1. TaW2ReSe8 (Pmm2): rVV10 magnetic moment per atom 0.01 μB per atom
2. Mn2Cr3AlSe8 (R-3m): HSE12 magnetic moment per atom 1.36 μB per atom
3. Fe4Al3 (I4/mmm): LDA magnetic moment per atom 1.23 μB per atom
4. VGeO4 (I41md), (110) face, 6.6 Å film: r²SCAN magnetic moment per atom 0.17 μB per atom
5. Ag2CrO2 (P-3m1), (10-10) face, 5.0 Å film: GGA-PBEsol magnetic moment per atom 0.52 μB per atom
6. Ir2CoZn (R3m): r²SCAN magnetic moment per atom 0.68 μB per atom
7. CoSb2F12 (P-1): GAM magnetic moment per atom 0.20 μB per atom
8. delafossite PdCoO2 (R-3m), (11-20) face, 5.6 Å film: LDA magnetic moment per atom 0.19 μB per atom